First-principles data

L12 TiPd3 (space group Pm-3m) / phonons alone in r²SCAN, at 300 K / mean free path of conduction electrons at 300 K with the r2SCAN meta-GGA: 38.5 nm
tetragonal N$_2$ScZr (space group No. 141) / phonons alone in r²SCAN, at 300 K / mean free path of conduction electrons at 300 K with the r2SCAN meta-GGA: 9.1 nm
rhombohedral Li$_3$Pd$_2$ (space group No. 166) / phonons alone in r²SCAN, at 300 K / mean free path of conduction electrons at 300 K with the r2SCAN meta-GGA: 33.8 nm
tetragonal NiSiSr (space group No. 129) / phonons alone in r²SCAN, at 300 K / mean free path of conduction electrons at 300 K with the r2SCAN meta-GGA: 7.7 nm
Mg6RhGe2H6 (space group P-3m1) / phonons alone in r²SCAN, at 300 K / mean free path of conduction electrons at 300 K with the r2SCAN meta-GGA: 7.6 nm
NiBeSi (space group F-43m) / phonons alone in r²SCAN, at 300 K / mean free path of conduction electrons at 300 K with the r2SCAN meta-GGA: 4.1 nm
antiperovskite Ni3CdC (space group Pm-3m) / phonons alone in r²SCAN, at 300 K / mean free path of conduction electrons at 300 K with the r2SCAN meta-GGA: 2.9 nm
rhombohedral BeLi$_2$Si (space group No. 166) / phonons alone in r²SCAN, at 300 K / mean free path of conduction electrons at 300 K with the r2SCAN meta-GGA: 16.0 nm